Relaxed structures from a DFT study of Co substituting for Si at the coincidence interface of C54 TiSi2(001) with Si-terminated 3C-SiC(111)

They can include metastable forms and reference structures, such as a clean host or a free molecule. Learned potentials proposed many of the starting structures, and made any amorphous part.

A periodic cell (1 Co, 63 Si and 32 Ti atoms), relaxed in r2SCAN:
96
Lattice="9.5577 0 0 4.7789 8.228 8.5215 4.7789 -8.228 8.5215" pbc="T T T"
Ti 5.846 -1.972 2.174
Ti 10.621 -1.946 2.171
Si 3.448 -0.623 2.198
Si 8.234 -0.624 2.181
Si 5.85 0.807 2.191
Si 10.623 0.828 2.182
Si 4.577 -2.593 4.242
Ti 6.986 -4.023 4.344
Ti 11.838 -4.049 4.303
Si 9.442 -2.701 4.319
Si 7.04 -1.251 4.307
Si 11.79 -1.256 4.334
Ti 4.657 0.103 4.327
Ti 9.44 0.098 4.317
Si 7.053 1.439 4.321
Si 11.816 1.427 4.313
Si 4.658 2.873 4.324
Si 9.452 2.884 4.323
Co 4.347 -4.105 5.856
Ti 10.585 -6.162 6.446
Ti 5.9 -6.076 6.447
Ti 8.238 -1.913 6.45
Si 5.889 -0.565 6.444
Si 10.633 -0.621 6.448
Si 8.262 0.849 6.444
Si 13.031 0.904 6.444
Ti 5.865 2.169 6.442
Ti 10.646 2.158 6.446
Si 8.255 3.501 6.444
Si 13.03 3.514 6.445
Si 10.646 4.938 6.446
Si 8.321 -4.687 6.454
Ti 13.077 -1.802 6.478
Si 5.86 4.938 6.45
Si 6.093 -3.18 6.626
Si 11.848 -4.017 6.893
Ti 7.046 -8.125 8.585
Ti 11.826 -8.133 8.558
Si 9.42 -6.803 8.596
Si 14.216 -6.759 8.552
Si 7.072 -5.337 8.582
Ti 9.5 -3.998 8.582
Ti 14.209 -4.014 8.571
Si 9.482 -1.256 8.561
Si 14.279 -1.211 8.616
Ti 7.079 0.128 8.585
Ti 11.858 0.13 8.564
Si 9.461 1.433 8.562
Si 14.236 1.464 8.574
Si 7.05 2.901 8.561
Si 11.84 2.895 8.577
Ti 9.445 4.224 8.563
Ti 14.215 4.234 8.579
Si 11.83 5.548 8.572
Si 7.047 5.557 8.576
Si 9.431 6.993 8.577
Si 14.208 7.018 8.575
Si 11.769 -5.518 8.679
Si 7.137 -2.635 8.671
Si 11.907 -2.5 8.674
Ti 8.245 -6.08 10.72
Ti 13.04 -6.077 10.727
Si 10.646 -4.725 10.719
Si 15.424 -4.729 10.703
Si 8.284 -3.323 10.732
Si 13.033 -3.312 10.721
Ti 10.637 -1.96 10.73
Ti 15.427 -1.958 10.741
Si 8.261 -0.633 10.706
Si 13.036 -0.616 10.715
Si 10.646 0.814 10.7
Si 15.417 0.813 10.714
Ti 8.231 2.13 10.665
Ti 13.031 2.159 10.709
Si 10.614 3.49 10.697
Si 15.407 3.496 10.684
Si 8.233 4.9 10.687
Si 13.025 4.945 10.738
Si 9.446 2.715 12.748
Ti 11.835 -4.015 12.847
Ti 16.612 -4.006 12.836
Si 11.839 -1.238 12.849
Si 16.625 -1.223 12.844
Ti 9.454 0.065 12.838
Ti 14.223 0.104 12.843
Si 11.822 1.434 12.826
Si 16.615 1.426 12.839
Si 9.447 -2.687 12.856
Si 14.225 -2.682 12.851
Si 14.225 2.902 12.851
Ti 13.025 -1.961 14.971
Ti 17.807 -1.953 14.973
Si 15.413 -0.664 14.966
Si 10.634 -0.64 14.974
Si 13.012 0.8 14.969
Si 17.817 0.845 14.952

A periodic cell (64 Si and 32 Ti atoms), relaxed in r2SCAN:
96
Lattice="9.5577 0 0 4.7789 8.228 8.5215 4.7789 -8.228 8.5215" pbc="T T T"
Ti 5.885 -1.957 2.188
Ti 10.664 -1.957 2.188
Si 3.497 -0.62 2.189
Si 8.276 -0.62 2.189
Si 5.885 0.825 2.19
Si 10.663 0.825 2.19
Ti 7.08 -4.008 4.321
Ti 11.859 -4.008 4.321
Si 4.691 -2.676 4.319
Si 9.47 -2.676 4.319
Si 7.079 -1.231 4.32
Si 11.858 -1.231 4.32
Ti 4.691 0.106 4.321
Ti 9.47 0.106 4.321
Si 7.08 1.438 4.319
Si 11.859 1.438 4.319
Si 4.689 2.883 4.32
Si 9.468 2.883 4.32
Ti 5.885 -6.071 6.449
Ti 10.664 -6.071 6.449
Si 8.276 -4.734 6.45
Si 13.054 -4.734 6.449
Ti 8.274 -1.957 6.449
Ti 13.053 -1.957 6.449
Si 5.886 -0.62 6.45
Si 10.665 -0.62 6.45
Ti 5.885 2.157 6.449
Ti 10.664 2.157 6.449
Si 8.276 3.494 6.449
Si 13.054 3.494 6.449
Si 5.885 -3.289 6.451
Si 10.663 -3.289 6.45
Si 8.274 0.825 6.45
Si 13.053 0.825 6.451
Si 5.884 4.939 6.45
Si 10.663 4.939 6.45
Ti 7.08 -8.122 8.582
Ti 11.859 -8.122 8.582
Si 9.47 -6.79 8.58
Si 14.249 -6.79 8.58
Si 7.079 -5.345 8.581
Si 11.858 -5.345 8.581
Ti 9.47 -4.008 8.582
Ti 14.248 -4.008 8.582
Si 7.08 -2.676 8.579
Si 11.859 -2.677 8.58
Si 9.468 -1.231 8.581
Si 14.247 -1.232 8.581
Ti 7.08 0.106 8.582
Ti 11.859 0.106 8.582
Si 9.47 1.438 8.58
Si 14.249 1.437 8.58
Si 7.079 2.882 8.581
Si 11.858 2.882 8.581
Ti 9.469 4.22 8.582
Ti 14.248 4.22 8.582
Si 7.08 5.552 8.58
Si 11.859 5.552 8.58
Si 9.468 6.997 8.581
Si 14.247 6.997 8.581
Ti 8.274 -6.071 10.709
Ti 13.053 -6.071 10.71
Si 10.665 -4.733 10.71
Si 15.444 -4.733 10.71
Si 8.274 -3.289 10.711
Si 13.053 -3.289 10.711
Ti 10.664 -1.957 10.709
Ti 15.442 -1.957 10.709
Si 8.275 -0.62 10.71
Si 13.054 -0.619 10.71
Si 10.663 0.825 10.711
Si 15.442 0.825 10.711
Ti 8.274 2.157 10.709
Ti 13.053 2.157 10.709
Si 10.665 3.494 10.71
Si 15.444 3.494 10.71
Si 8.274 4.939 10.711
Si 13.053 4.939 10.711
Ti 11.859 -4.008 12.842
Ti 16.638 -4.008 12.842
Si 9.47 -2.676 12.84
Si 14.249 -2.676 12.84
Si 11.858 -1.231 12.841
Si 16.637 -1.231 12.841
Ti 9.47 0.106 12.842
Ti 14.248 0.106 12.842
Si 11.859 1.438 12.84
Si 16.638 1.438 12.84
Si 9.468 2.882 12.841
Si 14.247 2.882 12.841
Ti 13.053 -1.957 14.97
Ti 17.832 -1.957 14.97
Si 10.665 -0.62 14.971
Si 15.444 -0.62 14.971
Si 13.053 0.825 14.972
Si 17.832 0.825 14.972

A periodic cell (28 C, 1 Co, 69 Si and 21 Ti atoms, net moment 0.6 μB), relaxed in r2SCAN with the first 23 atoms held:
119
Lattice="7.1153 4.1324 0 -7.1577 4.1324 0 -0.29 -1.2874 25.1803" pbc="T T T"
Si -1.06 2.913 21.237
Si 0.956 5.28 21.221
Si -0.024 -0.039 21.256
Si 2.013 2.316 21.264
Si -4.133 3.515 21.3
Si 4.022 4.667 21.301
Si -2.12 5.855 21.264
C 3.356 1.147 21.791
C 0.277 1.771 21.862
C -2.76 2.281 21.937
C -5.852 2.922 21.937
C 5.426 3.492 21.93
C 2.333 4.121 21.936
C -0.731 4.649 21.858
Ti -1.344 1.059 23.666
Si -1.376 4.418 23.725
Si 1.046 -0.406 23.824
Si 0.933 2.021 23.757
Si 5.71 2.688 23.832
Si -3.173 2.805 23.844
Si 2.775 3.618 23.831
Ti 0.907 5.341 23.764
Ti 3.352 1.139 23.972
Ti 0.058 4.481 0.628
Si -2.326 2.993 0.745
Ti 4.744 4.498 0.743
Si 0.121 1.744 0.785
Ti -4.613 4.457 0.75
Si 2.477 5.952 0.762
Si 0.003 7.219 0.807
Si 2.39 3.06 0.899
Si -2.273 5.907 0.9
Ti 0.096 0.344 2.931
Si -2.235 1.721 2.923
Si 2.483 1.708 2.935
Si -4.734 3.092 2.929
Si 0.036 3.091 2.877
Si 4.814 3.114 2.934
Ti -2.302 4.441 2.923
Ti 2.444 4.506 2.933
Si 0.105 5.853 2.881
Si -1.137 0.999 5.043
Ti -3.485 2.399 5.043
Ti 1.259 2.401 5.049
Ti -1.127 6.518 5.043
Si -5.845 3.781 5.063
Si -1.077 3.809 5.062
Si 3.661 3.785 5.061
Si -3.524 5.141 5.059
Si 1.213 5.137 5.071
Si 1.262 0.989 7.18
Ti -1.095 2.381 7.167
Ti 3.646 2.397 7.204
Si -3.462 3.786 7.168
Si 1.28 3.806 7.193
Si 6.054 3.784 7.157
Si -1.165 5.133 7.212
Si 3.588 5.141 7.161
Ti 1.251 6.529 7.22
Ti 4.792 4.449 9.243
Si 0.161 1.664 9.315
Si -2.307 3.048 9.251
Ti -4.643 4.482 9.313
Si -0.06 7.208 9.332
Si 2.373 3.074 9.353
Ti 0.07 4.428 9.371
Si 2.504 5.838 9.37
Si -2.285 5.945 9.396
Co 0.241 0.224 11.201
Si -2.559 1.699 11.296
Si 2.964 1.914 11.369
Si 0.065 2.861 11.435
Ti -2.207 4.393 11.4
Si -4.677 3.207 11.489
Si 0.209 5.91 11.474
Ti 2.354 4.402 11.649
Ti 5.247 3.249 11.771
Si 0.05 0.012 13.568
Si 2.021 2.324 13.674
Si -1.009 2.953 13.708
Si 4.057 4.753 13.712
Si -2.114 5.766 13.746
Si -4.142 3.505 13.773
Si 0.904 5.354 13.769
C 5.405 3.493 14.22
C 0.327 1.749 14.334
C 2.329 4.14 14.251
C -2.726 2.358 14.355
C -5.838 2.948 14.403
C -0.72 4.684 14.428
C -3.818 5.276 14.405
Si 0.315 1.735 16.229
Si -2.749 2.336 16.245
Si 5.396 3.505 16.176
Si 2.328 4.112 16.202
Si -5.832 2.934 16.262
Si -0.735 4.687 16.284
Si -3.808 5.281 16.269
C -1.392 1.137 16.83
C -4.456 1.737 16.848
C 3.695 2.936 16.826
C 1.663 0.561 16.892
C 0.641 3.51 16.853
C -2.438 4.101 16.883
C -0.414 6.47 16.86
Si -1.397 1.136 18.736
Si -4.448 1.731 18.748
Si 3.696 2.924 18.74
Si 0.632 3.499 18.741
Si -0.416 6.472 18.745
Si 1.669 0.559 18.771
Si -2.443 4.097 18.765
C -0.032 -0.029 19.373
C 1.992 2.344 19.364
C -1.08 2.906 19.35
C -4.135 3.484 19.39
C 4.029 4.68 19.389
C 0.96 5.28 19.356
C -2.096 5.877 19.363

A periodic cell (28 C, 1 Co, 69 Si and 21 Ti atoms), relaxed in r2SCAN with the first 23 atoms held:
119
Lattice="7.1153 4.1324 0 -7.1577 4.1324 0 -0.29 -1.2874 25.1803" pbc="T T T"
Si -1.06 2.913 21.237
Si 0.956 5.28 21.221
Si -0.024 -0.039 21.256
Si 2.013 2.316 21.264
Si -4.133 3.515 21.3
Si 4.022 4.667 21.301
Si -2.12 5.855 21.264
C 3.356 1.147 21.791
C 0.277 1.771 21.862
C -2.76 2.281 21.937
C -5.852 2.922 21.937
C 5.426 3.492 21.93
C 2.333 4.121 21.936
C -0.731 4.649 21.858
Ti -1.344 1.059 23.666
Si -1.376 4.418 23.725
Si 1.046 -0.406 23.824
Si 0.933 2.021 23.757
Si 5.71 2.688 23.832
Si -3.173 2.805 23.844
Si 2.775 3.618 23.831
Ti 0.907 5.341 23.764
Ti 3.352 1.139 23.972
Ti 0.056 4.5 0.623
Si -2.327 3.01 0.742
Ti -4.613 4.476 0.748
Ti 4.742 4.519 0.735
Si 0.115 1.763 0.777
Si 2.474 5.969 0.757
Si 0.002 7.241 0.797
Si 2.386 3.08 0.894
Si -2.276 5.93 0.894
Ti 0.071 0.37 2.916
Si -2.262 1.747 2.916
Si 2.456 1.737 2.928
Si -4.763 3.117 2.921
Si 0.008 3.121 2.864
Si 4.786 3.146 2.922
Ti -2.335 4.472 2.91
Ti 2.413 4.536 2.925
Si 0.074 5.883 2.87
Si -1.158 1.035 5.021
Ti 1.232 2.443 5.031
Ti -3.505 2.46 5.038
Si 3.628 3.829 5.045
Si -1.098 3.872 5.025
Ti -1.155 6.576 5.029
Si -5.856 3.83 5.06
Si -3.561 5.182 5.058
Si 1.19 5.207 5.059
Ti -1.151 2.452 7.105
Si 1.238 3.848 7.138
Si 3.572 5.202 7.136
Si 1.191 1.029 7.182
Ti 3.602 2.457 7.193
Si -3.51 3.85 7.203
Si 6.033 3.85 7.159
Si -1.25 5.199 7.181
Ti 1.178 6.589 7.253
Si 0.121 1.993 9.224
Ti 4.754 4.484 9.222
Si -2.241 3.061 9.285
Si 2.339 3.144 9.344
Ti 0.054 4.558 9.271
Si 2.439 5.838 9.316
Ti -4.74 4.512 9.399
Si -2.356 5.954 9.358
Si -0.112 7.255 9.447
Si 0.312 0.672 11.205
Si -2.35 1.643 11.362
Si 2.907 2.017 11.386
Co -0.547 2.988 11.358
Ti -2.395 4.441 11.425
Si -4.417 2.928 11.459
Ti 2.439 4.483 11.587
Si 0.042 5.362 11.609
Ti 5.388 3.118 11.674
Si -0.979 2.926 13.641
Si 0.042 -0.065 13.691
Si 2.043 2.279 13.673
Si 4.093 4.715 13.712
Si -4.1 3.468 13.771
Si 0.94 5.305 13.795
Si -2.081 5.745 13.761
C 0.345 1.705 14.323
C 5.426 3.459 14.257
C 2.357 4.092 14.256
C -2.696 2.323 14.368
C -5.8 2.908 14.403
C -3.79 5.246 14.41
C -0.7 4.648 14.451
Si 0.33 1.71 16.225
Si -2.728 2.313 16.243
Si 5.415 3.478 16.205
Si 2.351 4.085 16.209
Si -5.806 2.908 16.275
Si -0.719 4.66 16.29
Si -3.786 5.254 16.274
C -1.374 1.115 16.839
C 3.713 2.91 16.837
C 1.68 0.539 16.893
C -4.435 1.712 16.854
C 0.66 3.483 16.854
C -2.423 4.077 16.892
C -0.391 6.446 16.871
Si -1.386 1.124 18.741
Si 3.706 2.909 18.747
Si 0.643 3.483 18.742
Si 1.68 0.546 18.773
Si -4.436 1.716 18.752
Si -2.433 4.083 18.768
Si -0.403 6.458 18.752
C -0.022 -0.04 19.376
C 2 2.332 19.367
C -1.071 2.895 19.352
C -4.126 3.472 19.392
C 4.039 4.668 19.392
C 0.97 5.266 19.358
C -2.086 5.865 19.367

A periodic cell (28 C, 1 Co, 69 Si and 21 Ti atoms), relaxed in r2SCAN with the first 23 atoms held:
119
Lattice="7.1153 4.1324 0 -7.1577 4.1324 0 -0.29 -1.2874 25.1803" pbc="T T T"
Si -1.06 2.913 21.237
Si 0.956 5.28 21.221
Si -0.024 -0.039 21.256
Si 2.013 2.316 21.264
Si -4.133 3.515 21.3
Si 4.022 4.667 21.301
Si -2.12 5.855 21.264
C 3.356 1.147 21.791
C 0.277 1.771 21.862
C -2.76 2.281 21.937
C -5.852 2.922 21.937
C 5.426 3.492 21.93
C 2.333 4.121 21.936
C -0.731 4.649 21.858
Ti -1.344 1.059 23.666
Si -1.376 4.418 23.725
Si 1.046 -0.406 23.824
Si 0.933 2.021 23.757
Si 5.71 2.688 23.832
Si -3.173 2.805 23.844
Si 2.775 3.618 23.831
Ti 0.907 5.341 23.764
Ti 3.352 1.139 23.972
Ti 0.042 4.485 0.622
Si -2.343 2.995 0.741
Ti -4.625 4.462 0.748
Ti 4.729 4.505 0.737
Si 0.104 1.75 0.78
Si 2.46 5.954 0.76
Si -0.013 7.226 0.8
Si 2.373 3.068 0.893
Si -2.286 5.917 0.898
Ti 0.042 0.354 2.924
Si -2.29 1.732 2.918
Si 2.43 1.719 2.929
Si -4.786 3.102 2.921
Si -0.022 3.103 2.862
Si 4.756 3.131 2.929
Ti -2.359 4.454 2.914
Ti 2.383 4.519 2.928
Si 0.052 5.867 2.877
Si -1.191 1.028 5.03
Ti -3.544 2.421 5.039
Ti 1.2 2.439 5.029
Si -1.128 3.834 5.044
Si -3.591 5.161 5.047
Ti -1.193 6.535 5.034
Si -5.903 3.787 5.056
Si 3.598 3.82 5.058
Si 1.139 5.165 5.08
Si 1.16 1.023 7.109
Si 5.938 3.817 7.132
Ti -1.206 2.415 7.152
Ti 3.556 2.424 7.199
Si -3.556 3.801 7.167
Si 1.191 3.828 7.207
Si -1.258 5.152 7.207
Si 3.461 5.169 7.164
Ti 1.144 6.562 7.28
Si 0.078 1.712 9.216
Ti -4.816 4.49 9.233
Ti 4.657 4.456 9.224
Si -2.466 3.05 9.268
Si 2.288 3.023 9.409
Ti -0.042 4.418 9.381
Si -2.396 5.921 9.372
Si -0.216 7.331 9.36
Si 2.355 5.93 9.555
Si 0.642 0.322 11.331
Si -2.771 1.689 11.295
Si 3.031 1.757 11.38
Si 0.053 2.877 11.412
Co -4.383 3.393 11.426
Ti -2.102 4.377 11.408
Si 0.422 5.895 11.503
Ti 5.404 3.187 11.686
Ti 2.338 4.251 11.715
Si 0.062 -0.057 13.716
Si 2.075 2.286 13.707
Si -0.987 2.925 13.728
Si -4.087 3.496 13.663
Si 4.109 4.732 13.705
Si -2.073 5.758 13.74
Si 0.954 5.322 13.778
C 0.362 1.718 14.338
C 5.439 3.474 14.252
C 2.377 4.106 14.256
C -2.695 2.337 14.364
C -5.773 2.916 14.404
C -0.677 4.663 14.427
C -3.766 5.253 14.414
Si 0.343 1.717 16.242
Si -2.721 2.321 16.242
Si 5.422 3.487 16.204
Si 2.363 4.091 16.207
Si -5.787 2.913 16.266
Si -0.704 4.673 16.284
Si -3.77 5.262 16.267
C -1.365 1.123 16.841
C 3.723 2.918 16.838
C 1.694 0.545 16.892
C -4.423 1.716 16.853
C 0.67 3.494 16.852
C -2.407 4.085 16.886
C -0.38 6.455 16.863
Si -1.38 1.127 18.742
Si 3.712 2.914 18.747
Si 0.649 3.49 18.743
Si -0.397 6.462 18.748
Si 1.687 0.549 18.772
Si -4.429 1.72 18.752
Si -2.425 4.088 18.765
C -0.016 -0.037 19.374
C 2.005 2.336 19.366
C -1.065 2.899 19.352
C -4.119 3.476 19.39
C 4.044 4.671 19.393
C 0.975 5.271 19.357
C -2.081 5.869 19.365

A periodic cell (28 C, 1 Co, 69 Si and 21 Ti atoms, net moment 0.2 μB), relaxed in r2SCAN with the first 23 atoms held:
119
Lattice="7.1153 4.1324 0 -7.1577 4.1324 0 -0.29 -1.2874 25.1803" pbc="T T T"
Si -1.06 2.913 21.237
Si 0.956 5.28 21.221
Si -0.024 -0.039 21.256
Si 2.013 2.316 21.264
Si -4.133 3.515 21.3
Si 4.022 4.667 21.301
Si -2.12 5.855 21.264
C 3.356 1.147 21.791
C 0.277 1.771 21.862
C -2.76 2.281 21.937
C -5.852 2.922 21.937
C 5.426 3.492 21.93
C 2.333 4.121 21.936
C -0.731 4.649 21.858
Ti -1.344 1.059 23.666
Si -1.376 4.418 23.725
Si 1.046 -0.406 23.824
Si 0.933 2.021 23.757
Si 5.71 2.688 23.832
Si -3.173 2.805 23.844
Si 2.775 3.618 23.831
Ti 0.907 5.341 23.764
Ti 3.352 1.139 23.972
Ti 0.053 4.482 0.625
Si -2.332 2.989 0.744
Ti -4.618 4.457 0.747
Ti 4.738 4.498 0.742
Si 0.112 1.743 0.779
Si 2.47 5.952 0.761
Si -0.002 7.221 0.805
Si 2.385 3.058 0.893
Si -2.277 5.908 0.897
Ti 0.072 0.348 2.926
Si -2.249 1.719 2.932
Si 2.464 1.71 2.927
Si -4.754 3.093 2.921
Si 0.013 3.092 2.862
Si 4.793 3.112 2.932
Ti -2.33 4.445 2.917
Ti 2.425 4.506 2.924
Si 0.08 5.854 2.88
Ti -3.513 2.41 5.041
Ti 1.239 2.41 5.031
Si -1.104 3.807 5.035
Si 1.201 5.139 5.048
Ti -1.147 6.531 5.05
Si -1.165 0.968 5.063
Si -5.875 3.784 5.05
Si 3.646 3.799 5.066
Si -3.543 5.159 5.063
Si 1.282 0.987 7.133
Ti -1.149 2.387 7.129
Si 3.53 5.156 7.146
Ti 3.624 2.415 7.222
Si -3.523 3.795 7.194
Si 1.23 3.808 7.17
Si -1.21 5.116 7.17
Ti 1.177 6.523 7.197
Si 6.077 3.735 7.298
Si 0.041 1.42 9.118
Si -2.406 2.96 9.235
Si 2.244 3.026 9.338
Ti -0.035 4.311 9.309
Ti 4.605 4.409 9.268
Ti -4.657 4.475 9.399
Si -2.053 5.998 9.383
Si 2.076 5.941 9.51
Co -0.145 7.327 9.553
Si 0.559 0.381 11.295
Si 3.249 2.027 11.272
Si -2.473 1.603 11.378
Si 0.107 2.845 11.383
Ti -2.119 4.312 11.361
Si 0.142 5.796 11.364
Si -4.382 3.061 11.538
Ti 2.355 4.388 11.649
Ti 5.402 3.314 11.84
Si 2.04 2.346 13.646
Si 0.055 -0.024 13.723
Si -1.015 2.95 13.698
Si 4.085 4.761 13.709
Si 0.926 5.342 13.729
Si -2.102 5.763 13.734
Si -4.125 3.501 13.797
C 0.339 1.749 14.326
C 5.417 3.485 14.252
C 2.352 4.142 14.259
C -2.714 2.357 14.385
C -5.814 2.924 14.426
C -0.701 4.684 14.412
C -3.809 5.284 14.386
Si 0.326 1.738 16.231
Si 5.405 3.499 16.198
Si 2.343 4.112 16.199
Si -2.737 2.333 16.259
Si -5.816 2.92 16.283
Si -0.722 4.687 16.273
Si -3.797 5.284 16.259
C -1.378 1.134 16.839
C 3.704 2.933 16.831
C 0.652 3.51 16.848
C 1.674 0.559 16.887
C -4.442 1.73 16.863
C -2.427 4.104 16.879
C -0.403 6.465 16.869
Si -1.389 1.135 18.741
Si 3.701 2.922 18.744
Si 0.638 3.498 18.739
Si 1.676 0.558 18.77
Si -4.44 1.727 18.756
Si -2.436 4.098 18.762
Si -0.41 6.468 18.751
C -1.075 2.907 19.349
C -0.025 -0.031 19.373
C 1.996 2.343 19.364
C -4.128 3.484 19.389
C 4.036 4.677 19.392
C 0.965 5.277 19.358
C -2.092 5.876 19.366

A periodic cell (28 C, 1 Co, 69 Si and 21 Ti atoms, net moment 0.8 μB), relaxed in r2SCAN with the first 23 atoms held:
119
Lattice="7.1153 4.1324 0 -7.1577 4.1324 0 -0.29 -1.2874 25.1803" pbc="T T T"
Si -1.06 2.913 21.237
Si 0.956 5.28 21.221
Si -0.024 -0.039 21.256
Si 2.013 2.316 21.264
Si -4.133 3.515 21.3
Si 4.022 4.667 21.301
Si -2.12 5.855 21.264
C 3.356 1.147 21.791
C 0.277 1.771 21.862
C -2.76 2.281 21.937
C -5.852 2.922 21.937
C 5.426 3.492 21.93
C 2.333 4.121 21.936
C -0.731 4.649 21.858
Ti -1.344 1.059 23.666
Si -1.376 4.418 23.725
Si 1.046 -0.406 23.824
Si 0.933 2.021 23.757
Si 5.71 2.688 23.832
Si -3.173 2.805 23.844
Si 2.775 3.618 23.831
Ti 0.907 5.341 23.764
Ti 3.352 1.139 23.972
Ti 0.041 4.486 0.628
Si -2.343 2.997 0.747
Ti 4.73 4.507 0.746
Si 0.105 1.751 0.786
Ti -4.628 4.464 0.754
Si 2.461 5.955 0.767
Si -0.012 7.231 0.806
Si 2.372 3.067 0.897
Si -2.289 5.918 0.903
Ti 0.037 0.357 2.934
Si -2.296 1.738 2.939
Si 2.432 1.722 2.936
Si -4.787 3.096 2.932
Si -0.028 3.103 2.869
Si 4.756 3.126 2.939
Ti -2.364 4.457 2.922
Ti 2.383 4.517 2.935
Si 0.046 5.869 2.885
Si -1.197 1.021 5.05
Ti 1.196 2.42 5.032
Si -1.138 3.842 5.047
Ti -3.551 2.433 5.076
Si -5.897 3.804 5.066
Si 3.59 3.809 5.066
Si -3.596 5.151 5.075
Si 1.143 5.165 5.069
Ti -1.192 6.55 5.055
Si 1.154 1 7.161
Ti -1.23 2.433 7.151
Ti 3.555 2.431 7.211
Si -3.583 3.826 7.247
Si 1.192 3.797 7.161
Si 5.956 3.83 7.194
Si -1.298 5.161 7.198
Si 3.515 5.154 7.179
Ti 1.12 6.551 7.25
Si 0.07 1.869 9.164
Ti 0.002 4.493 9.298
Ti 4.726 4.508 9.325
Si 2.359 5.798 9.325
Si -2.362 3.033 9.386
Si 2.313 3.093 9.364
Ti -4.843 4.483 9.441
Si -2.417 5.942 9.383
Si -0.166 7.202 9.42
Si 0.249 0.539 11.205
Si 2.919 1.952 11.399
Si -4.05 2.687 11.388
Si -0.123 3.079 11.379
Ti -2.331 4.462 11.444
Co -1.963 1.615 11.506
Si 0.118 5.636 11.524
Ti 2.328 4.384 11.638
Ti 5.352 3.122 11.696
Si 4.159 4.763 13.608
Si 0.056 -0.056 13.672
Si 2.065 2.3 13.684
Si -1.026 2.891 13.714
Si -4.048 3.486 13.736
Si 0.958 5.303 13.764
Si -2.081 5.757 13.765
C 2.396 4.118 14.222
C 0.357 1.719 14.318
C 5.442 3.468 14.253
C -2.705 2.328 14.407
C -5.768 2.918 14.354
C -0.687 4.644 14.416
C -3.781 5.257 14.418
Si 0.342 1.718 16.225
Si -5.787 2.914 16.245
Si 5.422 3.487 16.191
Si 2.372 4.097 16.182
Si -2.725 2.314 16.265
Si -0.705 4.663 16.274
Si -3.777 5.261 16.276
C -1.361 1.119 16.841
C 3.723 2.919 16.831
C 0.676 3.492 16.839
C -0.376 6.452 16.847
C 1.688 0.541 16.884
C -4.431 1.716 16.853
C -2.409 4.085 16.891
Si -1.378 1.125 18.741
Si 3.711 2.915 18.742
Si 0.652 3.488 18.734
Si -0.394 6.46 18.739
Si 1.685 0.546 18.768
Si -4.434 1.719 18.75
Si -2.424 4.088 18.767
C -1.063 2.898 19.35
C -0.016 -0.04 19.373
C 2.005 2.333 19.363
C -4.12 3.475 19.389
C 4.043 4.672 19.39
C 0.974 5.268 19.356
C -2.079 5.871 19.362

A periodic cell (28 C, 1 Co, 69 Si and 21 Ti atoms), relaxed in r2SCAN with the first 23 atoms held:
119
Lattice="7.1153 4.1324 0 -7.1577 4.1324 0 -0.29 -1.2874 25.1803" pbc="T T T"
Si -1.06 2.913 21.237
Si 0.956 5.28 21.221
Si -0.024 -0.039 21.256
Si 2.013 2.316 21.264
Si -4.133 3.515 21.3
Si 4.022 4.667 21.301
Si -2.12 5.855 21.264
C 3.356 1.147 21.791
C 0.277 1.771 21.862
C -2.76 2.281 21.937
C -5.852 2.922 21.937
C 5.426 3.492 21.93
C 2.333 4.121 21.936
C -0.731 4.649 21.858
Ti -1.344 1.059 23.666
Si -1.376 4.418 23.725
Si 1.046 -0.406 23.824
Si 0.933 2.021 23.757
Si 5.71 2.688 23.832
Si -3.173 2.805 23.844
Si 2.775 3.618 23.831
Ti 0.907 5.341 23.764
Ti 3.352 1.139 23.972
Ti 0.034 4.465 0.627
Si -2.349 2.979 0.74
Ti 4.721 4.487 0.736
Si 0.098 1.73 0.786
Ti -4.634 4.448 0.753
Si 2.455 5.942 0.763
Si -0.018 7.21 0.798
Si 2.367 3.047 0.896
Si -2.294 5.896 0.898
Ti 0.039 0.326 2.927
Si -2.296 1.708 2.913
Si 2.418 1.703 2.942
Si -4.806 3.081 2.928
Si -0.015 3.075 2.876
Si 4.752 3.103 2.922
Ti -2.365 4.428 2.917
Ti 2.383 4.497 2.927
Si 0.048 5.844 2.874
Si -1.21 0.981 5.02
Ti -3.559 2.377 5.029
Si -1.154 3.778 5.04
Si 3.582 3.753 5.05
Ti -1.202 6.499 5.025
Ti 1.181 2.374 5.072
Si -5.904 3.782 5.096
Si -3.611 5.116 5.062
Si 1.14 5.134 5.056
Ti -1.165 2.35 7.14
Si 5.881 3.782 7.117
Si 3.477 5.126 7.122
Ti 3.529 2.356 7.212
Si -3.543 3.753 7.176
Si 1.189 3.796 7.192
Si -1.254 5.101 7.153
Ti 1.108 6.519 7.246
Si 1.119 0.954 7.272
Si -2.372 2.913 9.195
Ti 4.475 4.293 9.22
Ti -0.033 4.489 9.32
Si 2.365 5.821 9.338
Si -2.268 5.854 9.302
Si -0.179 7.633 9.264
Si 1.887 2.791 9.368
Ti -4.664 4.392 9.409
Co -0.464 1.637 10.004
Si 3.286 2.031 11.209
Ti -2.08 4.255 11.327
Si 0.779 0.333 11.413
Si -2.357 1.549 11.384
Si -4.336 2.95 11.507
Si 0.239 3.126 11.511
Si 0.299 5.723 11.512
Ti 5.542 3.233 11.593
Ti 2.469 4.382 11.608
Si 2.049 2.332 13.611
Si 0.1 -0.009 13.72
Si -1 2.973 13.713
Si 4.153 4.756 13.693
Si -2.058 5.778 13.689
Si -4.085 3.495 13.769
Si 0.967 5.338 13.785
C 5.468 3.487 14.241
C 2.399 4.133 14.236
C 0.356 1.762 14.339
C -2.689 2.354 14.392
C -5.774 2.932 14.427
C -0.679 4.696 14.433
C -3.776 5.286 14.35
Si 0.342 1.745 16.235
Si 5.434 3.5 16.195
Si 2.37 4.108 16.195
Si -3.775 5.286 16.236
Si -2.72 2.333 16.259
Si -5.791 2.926 16.284
Si -0.706 4.695 16.283
C -1.361 1.136 16.841
C 3.728 2.931 16.822
C 0.673 3.516 16.849
C 1.695 0.566 16.881
C -4.424 1.728 16.862
C -2.414 4.107 16.878
C -0.379 6.47 16.875
Si -1.379 1.136 18.742
Si 3.713 2.921 18.74
Si 0.65 3.502 18.74
Si 1.69 0.561 18.767
Si -4.43 1.727 18.756
Si -2.428 4.101 18.761
Si -0.397 6.472 18.753
C -1.066 2.909 19.347
C -0.014 -0.027 19.374
C 2.006 2.345 19.363
C -4.12 3.484 19.388
C 4.045 4.677 19.391
C 0.975 5.279 19.36
C -2.082 5.878 19.365
